First-principles data

According to r²SCAN ΔSCF on r²SCAN+rVV10 geometries, a C atom (in C4H11O2Si; bonded to 3 H and O) of the adsorbed product of the step O-Si(nPr)(OMe)2* + H2O → O-Si(nPr)(OH)(OMe)* + MeOH (earlier: Si(nPr)(OMe)3 binds at O-H and loses OMe as MeOH) on (101)-oriented α-cristobalite SiO₂ with a single-silanol surface concentration of 4.9 × 10¹⁴ cm⁻² (surface concentration Γ = 0.61 nm⁻²) (remark: not checked against measurements; the product may have lower forms) has a core-level C 1s binding-energy shift (relative to C bonded to 3 H and O in gaseous Si(nPr)(OMe)3) of -0.21 eV, an initial-state part of the C 1s shift (relative to C bonded to 3 H and O in gaseous Si(nPr)(OMe)3) of 0.47 eV and a final-state (screening) part of the C 1s shift (relative to C bonded to 3 H and O in gaseous Si(nPr)(OMe)3) of -0.68 eV.